Calculated properties

YNpO4(OH)2 [P-1, No. 2] by DFT-r2SCAN → computed electronic band gap 1.35 eV
LiH2At [Cmcm, No. 63] by r2SCAN+rVV10 → computed electronic band gap 4.72 eV
C6H6KNaO7 [P-1] by DFT-HSE06 → computed electronic band gap 6.50 eV
CoAuF6 [P-1, No. 2] by DFT-HSE06 → computed electronic band gap 3.34 eV